Calculated properties

Sr₂Pt₅Cd₅ in No. 38 by PBEsol -> electronic density of states near the Fermi level (within about 0.4 eV) 0.414 states/eV per atom
Nb₂AsP in No. 8, Hf_Nb defect (site 5 of 6), 8.33% Hf substitution by PBEsol -> electronic density of states near the Fermi level (within about 0.4 eV) 0.317 states/eV per atom
RuO₂ in No. 136, Cl_O defect, 1 out of 16 by PBEsol -> electronic density of states near the Fermi level (within about 0.4 eV) 0.628 states/eV per atom
Ni4GeSi3 in Pm by r2SCAN+rVV10 -> electronic density of states near the Fermi level (within about 0.4 eV) 0.284 states/eV per atom
TiMo₂SiC₄ in No. 156, neutral v_Mo defect (site 3 of 4), 48-atom host supercell by PBEsol -> electronic density of states near the Fermi level (within about 0.4 eV) 0.351 states/eV per atom
Si₃CGe₂ in No. 44, ε_biaxial = +1.6%, strain plane (001) in the ordered-cell basis by GFN1-xTB (tight binding) -> electronic density of states near the Fermi level (within about 0.4 eV) 0.088 states/eV per atom
HfNbB₄ in No. 71 by PBEsol -> electronic density of states near the Fermi level (within about 0.4 eV) 0.240 states/eV per atom, intraband plasma frequency ω_p (isotropic average) 6.639 eV, (ρλ)_avg over directions 9.578 10⁻¹⁶ Ω m², mixing energy relative to HfB₂ and NbB₂ in the P6/mmm structure -1.872 meV/atom
Nb₂WMo in No. 25, Pb_Nb defect (site 2 of 4), 25% Pb substitution by PBEsol -> electronic density of states near the Fermi level (within about 0.4 eV) 0.658 states/eV per atom
RbCuBr₃ in No. 60 by PBEsol (remark: not the ground state) -> electronic density of states near the Fermi level (within about 0.4 eV) 0.449 states/eV per atom, spin polarisation in the vicinity of the Fermi level -13.21 %, largest local magnetic moment (spin contribution) 0.345 μB
YGa3 in P63/mmc, neutral Y vacancy, 24-atom cell by PBEsol -> electronic density of states near the Fermi level (within about 0.4 eV) 0.392 states/eV per atom
Hf₄CN₃ in No. 166, neutral v_Hf defect (next to 3 C and 3 N), 32-atom host supercell by PBEsol -> electronic density of states near the Fermi level (within about 0.4 eV) 0.234 states/eV per atom
CrN in No. 139, neutral v_Cr defect, 32-atom host supercell by AM05 (remark: doubtful) -> electronic density of states near the Fermi level (within about 0.4 eV) 0.759 states/eV per atom, spin polarisation in the vicinity of the Fermi level 5.20 %
In₂B₂AsP₃ in No. 42 by PBE -> electronic density of states near the Fermi level (within about 0.4 eV) 0.078 states/eV per atom, mixing energy relative to InBAs₂ and InBP₂ in the P4̄m2 structure 2.964 meV/atom
MoAl₅ in No. 2, neutral v_Al defect (next to 9 Al and 3 Mo), 36-atom host supercell by PBEsol -> electronic density of states near the Fermi level (within about 0.4 eV) 0.215 states/eV per atom
A15 Mo₃Si in No. 223, Ge_Si defect, 1 out of 8 by r²SCAN -> electronic density of states near the Fermi level (within about 0.4 eV) 0.463 states/eV per atom
cubic Laves phase TiCo₂ by PBEsol -> electronic density of states near the Fermi level (within about 0.4 eV) 1.390 states/eV per atom